Q: What does r2SCAN ΔSCF on r2SCAN+rVV10 geometries give for a surface O atom (bonded to Si, and to Hf of the adsorbate; 0.4 Å below the adsorbate-free surface's top heavy atom) beside the adsorbed product of the step O-Hf(NEtMe)3* + glycol → O-Hf(NEtMe)2(OCH2CH2OH)* + HNEtMe (earlier: Hf(NEtMe)4 binds at O-H and loses NEtMe as HNEtMe) on OH-terminated α-cristobalite SiO2(101) bearing 4.9 single Si–OH groups per square nanometer (adsorbate coverage of 0.61 per nm²) (remark: its lab check passed, but had no case like this; the product may have lower forms)?
A: The O 1s binding energy (referenced to the vacuum level of the adsorbate-free surface, calibrated to one measured line) is 536.37 eV, the E_B(O 1s) − E_B(substrate O 1s) is -1.60 eV, the initial-state component of the O 1s binding energy shift with respect to the substrate line is -0.92 eV and the final-state (screening) contribution to the O 1s binding energy shift from the substrate line is -0.68 eV.